Calculated properties

SnF4(001), reaction Sn* + 4 F* + 3 Si(CH3)3(OCH3)(g) → Sn vacancy + SnF(OCH3)3(g) + 3 SiF(CH3)3(g) at a top Sn atom (originally bonded to 6 F), 1.65 nm² cell by r²SCAN+rVV10 (remark: this method missed its lab check on which materials etch) => overall reaction energy per atom removed 3.77 eV
amorphous-phase ZrF4, reaction Zr* + 4 F* + 4 HNMe2(g) → Zr vacancy + Zr(NMe2)4(g) + 4 HF(g) at a top Zr atom (originally bonded to 6 F), surface area of 1.39 nm² per cell by HSE06-D3(BJ)//r²SCAN+rVV10 (remark: r2SCAN+rVV10 missed its lab check on which materials etch; one site of one small amorphous model) => overall reaction energy per atom removed 7.36 eV